First-principles data

Mg₂YAu intermetallic [F4̄3m], Y_Mg[0] center (next to 4 Mg and 4 Y), 32-atom simulation cell / DFT-r2SCAN / average outward relaxation of the first-neighbor shell around the defect 0.092 Å / maximum host-atom displacement 0.112 Å
ordered LiBr₀.₅I₀.₅ [I4̄2d] / DFT-r2SCAN / m_e* 0.38 m_0
Nb₄ZnC₂P [P6̄m2] / LDA+SOC / density of states N(E) averaged over approximately E_F ± 0.4 eV 0.337 states/eV per atom
titanium vanadium molybdenum carbide (Ti₂VMoC₄) [R3m] / rev-vdW-DF2 / density of states N(E) averaged over approximately E_F ± 0.4 eV 0.435 states/eV per atom
titanium selenide (TiSe₂) [P6₃/mmc], isolated sheet, 3L / HSE12s / work function Φ 5.41 eV
SnSi₆C (010) surface [Cm], thickness t = 7.3 Å / rev-vdW-DF2 (remark: doubtful: the gap is so narrow that the bands may be crossed or inverted) / calculated smallest valence-to-conduction band gap at the same k-point 0.242 eV
RhPt₄ intermetallic, (110)-oriented film, roughly 9 Å in thickness, a {210} face of the cubic parent, outermost platinum substituted with cobalt / HLE17 / net spin moment 0.89 μB/atom
Ti₂NiAl₃ intermetallic, (101̄0)-oriented film, slab thickness of about 9 Å, indexed in the ordered cell, Al atoms nearest the surface replaced with Cu / DFT-PBEsol / mean NN distance 2.538 Å / out-of-plane distance between the outermost atoms 7.215 Å / nearest-neighbour separation between a substitutional atom and the host film 2.389 Å
La2Lu2Co2Sn5 [Cm] / HSEsol / V/N 23.4 Å³ per atom
Al5P3As2 [C2], (100) surface, 17.6 Å film / DFT (LDA) / ionization potential (IP) 5.31 eV
Co₂IrNi₃GeSi₅ [Pmm2] / DFT (LDA) / density of states N(E) averaged over approximately E_F ± 0.4 eV 0.425 states/eV per atom / degree of spin polarisation around E_F -6.75 % / largest local magnetic moment (spin contribution) 0.413 μ_B
chromium germanide (Cr₃Ge) [Pm3̄n], Ga_Ge center, dopant: Ga, 12.5% / LAK / density of states N(E) averaged over approximately E_F ± 0.4 eV 0.737 states/eV per atom
ScCuOS (112̄0) surface [R3̄m], thickness t = 9.0 Å / BEEF-vdW (remark: doubtful: it includes the strain energy of another functional's geometry) / specific surface energy 0.69 J/m^2
Sr3AsSb [Pmmn], (100) surface, 7.1 Å film / DFT (LDA) (remark: doubtful: the gap is so narrow that the bands may be crossed or inverted) / calculated E_gap 0.05 eV
CaAu2In2 [I4/mmm], (100) surface, 4.3 Å film / rMS-RPBEl (remark: doubtful: it includes the strain energy of another functional's geometry) / specific surface energy 0.69 J/m^2
fluorite-type HgF₂ (110) surface, thickness t = 21.5 Å / BEEF-vdW / conduction band minimum below the vacuum level 6.45 eV
Nb₂Au intermetallic [P4/nmm], (100) face, thickness t = 8.4 Å / DFT-HSE06 (remark: doubtful: it includes the strain energy of another functional's geometry) / specific surface energy 2.19 J/m^2
Ca2RuGa3 [P63/mmc], (10-10) surface, 9.5 Å film / DFT-HSE06 / density of states N(E) averaged over approximately E_F ± 0.2 eV 0.448 states/eV per atom
ordered In₁.₅Ga₀.₅Te₅ [Cm] / PET-OMAD-S+D3(BJ) (machine-learned potential) / compression modulus 31 GPa
GeBiTe₃ [P1̄], Vac_Te[0] center (3-fold site), 30-atom simulation cell / rVV10 / density of states N(E) averaged over approximately E_F ± 0.4 eV 0.522 states/eV per atom
magnesium beryllium phosphide (MgBe₂P₂) [P3̄m1], (101̄1) face, thickness t = 14.0 Å / SOGGA / ionization potential (IP) 4.12 eV
lanthanum platinum palladium germanide (La₃Pt₂Pd₂Ge₄) [Immm], Vac_La[0] center (14-fold site), 33-atom simulation cell / r²SCAN+SOC / density of states N(E) averaged over approximately E_F ± 0.4 eV 0.588 states/eV per atom
pyrite-type PdN₂ [Pa3̄], Sc_Pd center, 1-in-8 replacement / DFT-HSE06 / calculated gap between the highest occupied and lowest unoccupied levels 0.000 eV
Nb4V2Mo3 [P-3m1], (10-10) surface, 15.5 Å film / DFT-HSE06 / calculated E_gap 0.00 eV